Simulation summary

compound & case & functional & remark & Ge 2p core-level shift relative to the perfect crystal [eV] \\
\hline
Ge-I & F at an interstitial site, at the measured lattice, charge -1, atom: Ge with 4 Ge at 2.45 to 2.47 Å, 4.8 Å from the defect & HSE06 ΔSCF on r2SCAN geometries & such values missed their lab check; one k-point can split like atoms by about 0.3 eV & -0.34 \\